Computed values

| Formula | System | Functional | Remark | Result |
|---|---|---|---|---|
| bare TiN(100) surface | bis(ethylcyclopentadienyl)ruthenium adsorbed on a full inhibitor layer of diethyl disulfide (bound by Et2S2 → 2 C2H5S*; 2.8 per nm²), less one molecule per cell,, 1.78 nm² supercell | transition-state theory on r2SCAN+rVV10 | not checked against measurements; with estimated vibrations | Arrhenius activation energy of molecular desorption (250 °C) 0.68 eV; log10 of the prefactor of molecular desorption in s⁻¹ (250 °C) 18.2; log10 of the rate constant of molecular desorption in s⁻¹ (150 °C) 10.1; log10 of the rate constant of molecular desorption in s⁻¹ (250 °C) 11.7; log10 of the rate constant of molecular desorption in s⁻¹ (350 °C) 12.7 |
| bare (110) face of tungsten | tetrakis(dimethylamido)hafnium adsorbed on a full inhibitor layer of benzoic acid (bound by PhCOOH → C7H5O2* + ½ H2; 2.0 per nm²), 1.48 nm² supercell | transition-state theory on r2SCAN+rVV10 | not checked against measurements; with estimated vibrations | Arrhenius activation energy of molecular desorption (250 °C) 0.79 eV; log10 of the prefactor of molecular desorption in s⁻¹ (250 °C) 19.1; log10 of the rate constant of molecular desorption in s⁻¹ (150 °C) 9.6; log10 of the rate constant of molecular desorption in s⁻¹ (250 °C) 11.5; log10 of the rate constant of molecular desorption in s⁻¹ (350 °C) 12.7 |
| dehydrated a-SiO$_2$ (1.4 free OH nm⁻², strained and exposed Si) | tricarbonyl(trimethylenemethane)ruthenium adsorbed on a full inhibitor layer of (dimethylamino)trimethylsilane (bound by SiMe3(NMe2) → SiC3H9* + C2H6N*; 0.7 per nm²), 1.45 nm² supercell | transition-state theory on r2SCAN+rVV10 | not checked against measurements; one patch of a glass that a learned potential made; the slab has a lower form; with estimated vibrations | Arrhenius activation energy of molecular desorption (250 °C) 0.64 eV; log10 of the prefactor of molecular desorption in s⁻¹ (250 °C) 17.6; log10 of the rate constant of molecular desorption in s⁻¹ (150 °C) 9.9; log10 of the rate constant of molecular desorption in s⁻¹ (250 °C) 11.4; log10 of the rate constant of molecular desorption in s⁻¹ (350 °C) 12.4 |
| amorphous HfO2 with 6.7 OH per nm² | methoxo(methyl)bis(methylcyclopentadienyl)hafnium adsorbed on a full inhibitor layer of ethanol (bound by EtOH + OH* → C2H5O* + H2O; 5.9 per nm²), less one molecule per cell,, 1.19 nm² cell | transition-state theory on ωB97M-V//r2SCAN+rVV10 | not checked against measurements; one patch of a glass that a learned potential made; with estimated vibrations | Arrhenius activation energy of molecular desorption (250 °C) 0.99 eV; log10 of the rate constant of molecular desorption in s⁻¹ (150 °C) 6.9; log10 of the rate constant of molecular desorption in s⁻¹ (250 °C) 9.2; log10 of the rate constant of molecular desorption in s⁻¹ (350 °C) 10.7 |